Computed values

r2SCAN+rVV10 gives monoclinic ZrO2, space group P21/c, doped with scandium (6.25% of cation sites) and containing 1.56% compensating oxygen vacancies (in-plane lattice fixed to the polar phase's (001) plane at +3% biaxial strain, most stable orientation of this phase, one Zr30Sc2O63 special quasirandom structure) a mean Born effective charge on Sc atoms of 3.90 e, a mean Born effective charge on Zr atoms of 5.26 e and a mean Born effective charge on O atoms of -2.63 e.

r2SCAN+rVV10 gives monoclinic Hf0.5Zr0.5O2, space group P21/c, doped with scandium (6.25% of cation sites) and containing 1.56% compensating oxygen vacancies (in-plane lattice fixed to the polar phase's (001) plane at -3% biaxial strain, most stable orientation of this phase, one Hf15Zr15Sc2O63 special quasirandom structure) a mean Born effective charge on Sc atoms of 3.91 e, a mean Born effective charge on Hf atoms of 5.16 e, a mean Born effective charge on Zr atoms of 5.26 e and a mean Born effective charge on O atoms of -2.60 e.